| Crystal | Symmetry | measured | Theory | Remark | Result |
|---|---|---|---|---|---|
| 2H delafossite AgAlO2(10-10)/cubic SrZrO3(110) stack | - | - | r2SCAN+rVV10 with HSE06 band edges | - | Ev(AgAlO2) - Ev(SrZrO3) 1.47 eV; Ec(AgAlO2) - Ec(SrZrO3) -0.502 eV |
| trigonal La2O2S(0001) on top of cubic AlAs(111)B, lattice match 2 | - | - | r2SCAN+rVV10 | - | work of separation 1.29 J/m^2; shortest interatomic distance across the interface 1.72 Å; interfacial dipole -0.931 eV |
| trigonal MgBr2(0001)/tetragonal CuGaSe2(101) stack | - | - | r2SCAN+rVV10 with HSE06 band edges | - | Ev(MgBr2) - Ev(CuGaSe2) -2.42 eV; Ec(MgBr2) - Ec(CuGaSe2) 1.68 eV |
| cubic Y2O3(110) on top of cubic MgS(100) | - | - | r2SCAN+rVV10 | - | work of separation 1.25 J/m^2; shortest interatomic distance across the interface 2.01 Å; interfacial dipole -2.12 eV |
| cubic Ar(110)/rhombohedral Al2O3(01-12) stack, lattice match 3 | - | - | r2SCAN+rVV10 with HSE06 band edges | - | Ev(Ar) - Ev(Al2O3) -3.20 eV; Ec(Ar) - Ec(Al2O3) -0.986 eV |
| Mg(OH)2 on ZrNI | - | - | HSE06 with r2SCAN's spin-orbit shift | - | computed band gap of ZrNI 1.17 eV; computed band gap of Mg(OH)2 4.69 eV |
| A15 Nb3Te(110) on top of cubic InAs(110) | - | - | r2SCAN+rVV10 | - | shortest interatomic distance across the interface 2.58 Å; interfacial dipole -1.11 eV |
| Pm-3m CsBr(100) on Fd-3m Si(100) | - | - | r2SCAN+rVV10 | - | work of separation 0.575 J/m^2; shortest interatomic distance across the interface 2.39 Å; interfacial dipole -0.553 eV |
| GaP/In0.625Ga0.375P on AlAs0.5P0.5(001) | - | - | HSE06+SOC | - | Ec(In0.625Ga0.375P) - Ec(GaP) -0.0233 eV; Ev(GaP) - Ev(In0.625Ga0.375P) -0.0382 eV; computed band gap of GaP 1.85 eV; computed band gap of In0.625Ga0.375P 1.79 eV |
| CdIn3 | P63/mmc | - | DFT-r2SCAN | - | volumetric mass density 7.42 g/cc; E_coh per atom 2.02 eV/atom; D(EF) 0.44 per eV per atom |
| AlGaAs2(001) contacted by TaN | - | - | r2SCAN with HSE06 band edges | this method failed a lab check: a barrier's change between two contacts on one III–V crystal; this method failed a lab check: a barrier's change between two nitrides or other such compounds on Si or Ge | Schottky barrier to the conduction band 1.24 eV; Schottky barrier to the valence band 0.494 eV |
| body-centered cubic Na(100) on top of L12 NbRh3(100) | - | - | r2SCAN+rVV10 | - | work of separation 1.61 J/m^2; shortest interatomic distance across the interface 2.83 Å; work function difference (Na minus NbRh3) -1.98 eV |
| Cmc21 BaMgF4(010) on P63/mmc LaSeF(10-14), fit 2 | - | - | r2SCAN+rVV10 | - | work of separation 0.775 J/m^2; shortest interatomic distance across the interface 2.43 Å; interfacial dipole 0.321 eV |
| Cu3Sn | P63/mmc | Cu3Sn (orthorhombic Cu3Ti type, Pmmn): density = 8.9 g/cm³ | DFT-r2SCAN | - | volumetric mass density 9.15 g/cc; formation energy ΔEcp relative to the most competing phases 26 meV per atom; E_coh per atom 3.71 eV/atom; D(EF) 0.24 per eV per atom |
| tetragonal NaMgAs(001)/t-HfO2(001) stack | - | - | r2SCAN+rVV10 with HSE06 band edges | - | Ev(NaMgAs) - Ev(HfO2) 4.35 eV; Ec(NaMgAs) - Ec(HfO2) -0.195 eV |
| Al0.8Zr0.2O1.6 on GaN | - | - | DFT-r2SCAN | a learned potential made the glass | density of the dielectric 3.49 g/cc; insulator's high-frequency relative permittivity ε∞ 3.03 |
| cubic PrB6(111) on top of cubic TiC(100) | - | - | r2SCAN+rVV10 | - | work of separation 1.82 J/m^2; shortest interatomic distance across the interface 1.66 Å; work function difference (PrB6 minus TiC) -0.685 eV |
| tetragonal CaHCl(001)/cubic Si(100) stack | - | - | r2SCAN+rVV10 with HSE06 band edges | - | Ev(CaHCl) - Ev(Si) -1.31 eV; Ec(CaHCl) - Ec(Si) 2.49 eV |
| PbTa–ZrO2 interface | - | - | r2SCAN with HSE06 band edges | a learned potential made the glass; doubtful | Schottky barrier to the valence band 3.78 eV |
| I4/mmm ZrAl3(101) on P-4m2 AlInP2(112) [zincblende (110)], fit 3 | - | - | r2SCAN+rVV10 | this method failed a lab check: work of separation | work of separation 1.84 J/m^2 |
| cubic BAs(110) on top of tetragonal PbClF(001), lattice match 2 | - | - | r2SCAN+rVV10 | - | work of separation 0.208 J/m^2; shortest interatomic distance across the interface 3.33 Å; interfacial dipole -0.0494 eV |
| orthorhombic YCuS2(100)/cubic BaO(100) stack | - | - | r2SCAN+rVV10 with HSE06 band edges | - | Ev(YCuS2) - Ev(BaO) 0.0866 eV; Ec(YCuS2) - Ec(BaO) -0.489 eV |
| hexagonal Ru(10-10) on top of tetragonal Sr2ZnN2(110) | - | - | r2SCAN+rVV10 with HSE06 band edges | this method failed a lab check: a barrier's change between two metals on one substrate | Schottky barrier to the conduction band -0.0441 eV; Schottky barrier to the valence band 1.66 eV |
| tetragonal ZnF2(101) on top of monoclinic Ga2O3(100) | - | - | r2SCAN+rVV10 | - | work of separation 0.874 J/m^2; shortest interatomic distance across the interface 1.93 Å; interfacial dipole 0.804 eV |